{"compound": "TiNb2Al9", "space_group": "Fmmm", "system": "at 10 GPa", "method": "DFT (r2SCAN)", "longest distance from Ti to its first shell of neighbours [Å]": 2.808, "change in volume [%]": -6.548}
{"compound": "D022-Ga₃Ti", "method": "DFT-PBEsol", "lattice constant a [Å]": 3.747, "lattice constant c [Å]": 8.679, "density [g/cm³]": 7.006, "mean distance to the nearest neighbour [Å]": 2.649, "measured": "a = 3.789, c = 8.734 Å (D022)"}
{"compound": "V₂CN", "space_group": "P3m1, No. 156", "system": "in the Ta₂CN lattice", "method": "DFT (r2SCAN)", "mean distance to the nearest neighbour [Å]": 2.036, "mean distance from the V site to its 4 nearest neighbours [Å]": 2.066}
{"compound": "Ge₃P₄", "space_group": "P31c, No. 159", "method": "r²SCAN+D3(BJ)-ATM", "remark": "doubtful: it includes the strain energy of another functional's geometry", "energy of formation [eV/atom]": 0.16}